DFT results

formula	space group	system	theory	remark	result
SnSi3Ge4	Cm, monoclinic	neutral V(Ge) defect (site 8 of 8), 48 atoms/cell	WC	-	net μ_spin per cell 0.000 μ_B; maximum site-projected spin moment 0.000 μ_B
gallium monoarsenide	-	neutral V(Ga) defect, 32 atoms/cell	PBE	doubtful: the moment doesn't fit the electron count, so bands are partly filled on this k-mesh	net μ_spin per cell 1.885 μ_B; maximum site-projected spin moment 0.122 μ_B
zinc-blende aluminum monophosphide	F-43m, cubic	neutral V(P) defect, 54 atoms/cell	PBE	doubtful: the moment doesn't fit the electron count, so bands are partly filled on this k-mesh	net μ_spin per cell 0.747 μ_B; maximum site-projected spin moment 0.031 μ_B
antifluorite Mg2Ge	Fm-3m	neutral Ge vacancy, 24-atom cell	PBEsol	doubtful: the moment doesn't fit the electron count, so bands are partly filled on this k-mesh	net μ_spin per cell 0.815 μ_B; maximum site-projected spin moment 0.026 μ_B
ScGaAl2O6	R3, rhombohedral	Ge(Al) defect (site 2 of 2), sublattice concentration 1/8	LDA	-	net μ_spin per cell 0.971 μ_B; maximum site-projected spin moment 0.506 μ_B
Cd3SeTe2	Cm, monoclinic	Sb(Se) defect, sublattice concentration 1/5	HSE06	doubtful	net μ_spin per cell 1 μ_B
Al3InN4	P-43m	Sn substituting for In, 1 in 4	r2SCAN	doubtful	net μ_spin per cell 0.312 μ_B; maximum site-projected spin moment 0.016 μ_B
SnSi2	P3m1, trigonal	neutral V(Sn) defect (site 2 of 2), 24 atoms/cell	optB88-vdW	-	net μ_spin per cell 0.010 μ_B; maximum site-projected spin moment 0.002 μ_B
Y2TaNbO8	C2, monoclinic	neutral Nb(Y) defect (site 2 of 2), 24 atoms/cell	RPBE	-	net μ_spin per cell 2 μ_B; maximum site-projected spin moment 0.973 μ_B
InVC2	R3m	P substituting for C (next to 1 In and 3 V), 7.14% P	r2SCAN	doubtful: the moment doesn't fit the electron count, so bands are partly filled on this k-mesh	net μ_spin per cell 0.552 μ_B; maximum site-projected spin moment 0.117 μ_B
Ba2ScTaO6	P4/mmm, tetragonal	neutral V(O) defect (next to 2 Sc), 30 atoms/cell	PBE	doubtful: the moment doesn't fit the electron count, so bands are partly filled on this k-mesh	net μ_spin per cell 1.044 μ_B; maximum site-projected spin moment 0.038 μ_B
W2SeTe3	P3m1, trigonal	neutral V(W) defect (next to 3 Se and 3 Te), 24 atoms/cell	PBE	-	net μ_spin per cell 0.003 μ_B; maximum site-projected spin moment 0.001 μ_B
aluminum(III) oxide	R-3, rhombohedral	Zn(Al) defect (site 1 of 3), sublattice concentration 1/16	revTPSS	-	net μ_spin per cell 1 μ_B; maximum site-projected spin moment 0.142 μ_B
Al5P4As	R3m	S substituting for P (site 1 of 4), 1 in 12	LDA	doubtful	net μ_spin per cell 0.000 μ_B; maximum site-projected spin moment 0.000 μ_B
CdZnO2	P-4m2, tetragonal	neutral V(Zn) defect, 32 atoms/cell	HSE06	doubtful	net μ_spin per cell 2 μ_B
PbBi2TiO6	R3	neutral Li interstitial, 30-atom cell	PBEsol	-	net μ_spin per cell 1 μ_B; maximum site-projected spin moment 0.169 μ_B
WMo3S8	Imm2, orthorhombic	neutral V(Mo) defect (site 2 of 2), 24 atoms/cell	PBE+D3(BJ)	doubtful: the moment doesn't fit the electron count, so bands are partly filled on this k-mesh	net μ_spin per cell 0.979 μ_B; maximum site-projected spin moment 0.240 μ_B
Sn2S3Se	Pmc21, orthorhombic	Bi(Se) defect, sublattice concentration 1/4	LDA	doubtful	net μ_spin per cell 0.054 μ_B; maximum site-projected spin moment 0.009 μ_B
copper chromium disulfide	R3m, rhombohedral	Br(S) defect (6-fold site), sublattice concentration 1/14	WC	doubtful: the moment doesn't fit the electron count, so bands are partly filled on this k-mesh	net μ_spin per cell 21.48 μ_B; maximum site-projected spin moment 2.788 μ_B
Ga3AlO6	Cm, monoclinic	neutral V(Al) defect, 40 atoms/cell	BLYP+D3	-	net μ_spin per cell 3 μ_B; maximum site-projected spin moment 0.583 μ_B
PtS2	P-3m1	P substituting for S, under -0.8% of biaxial strain in the (0001) plane, 1 in 18	LDA	doubtful	net μ_spin per cell 0.000 μ_B; maximum site-projected spin moment 0.000 μ_B
Li3AsO4	Pmn21	Cl substituting for O (site 3 of 3), 1 in 16	r2SCAN+rVV10	-	net μ_spin per cell 1 μ_B; maximum site-projected spin moment 0.146 μ_B
ice VIII (dihydrogen monoxide)	-	N(O) defect, x_N = 25%	vdW-DF-C09	-	net μ_spin per cell 1 μ_B; maximum site-projected spin moment 0.718 μ_B
alpha-cristobalite silicon(IV) oxide	P41212, tetragonal	Sb(Si) defect, x_Sb = 25%	MS2	-	net μ_spin per cell 1 μ_B; maximum site-projected spin moment 0.227 μ_B
spinel cadmium aluminum sulfide	-	neutral V(Cd) defect, 28 atoms/cell	r2SCAN+rVV10	doubtful: the moment doesn't fit the electron count, so bands are partly filled on this k-mesh	net μ_spin per cell 1.469 μ_B; maximum site-projected spin moment 0.187 μ_B
MnBi2Te4	-	neutral Te(Bi) defect in a sheet, 28 atoms/cell	PBEsol	-	net μ_spin per cell 19 μ_B; maximum site-projected spin moment 4.015 μ_B
Cu3VSe4	P-43m	Co substituting for Cu, 1 in 12	PBEsol	-	net μ_spin per cell 2 μ_B; maximum site-projected spin moment 1.481 μ_B
InGa3Se2S2	P3m1, trigonal	Sb(Se) defect (site 1 of 2), sublattice concentration 1/8	PBE+D3(BJ)	doubtful	net μ_spin per cell 0.330 μ_B; maximum site-projected spin moment 0.027 μ_B
ScIn2Al2N5	R3m	Cd substituting for Al (site 1 of 2), 16.7% Cd	PBE	doubtful: the moment doesn't fit the electron count, so bands are partly filled on this k-mesh	net μ_spin per cell 0.598 μ_B; maximum site-projected spin moment 0.097 μ_B
LaCoSi	P4/nmm	neutral Si-on-Co antisite, 24-atom cell	PBEsol	doubtful	net μ_spin per cell 2.689 μ_B
indium gallium zinc oxide	R3m, rhombohedral	Hg(Ga) defect, sublattice concentration 1/4	r2SCAN	doubtful	net μ_spin per cell 0.983 μ_B
Al6PAs3Sb2	Pmm2, orthorhombic	neutral V(Al) defect (site 1 of 6), 24 atoms/cell	PBEsol	doubtful	net μ_spin per cell 0.236 μ_B; maximum site-projected spin moment 0.044 μ_B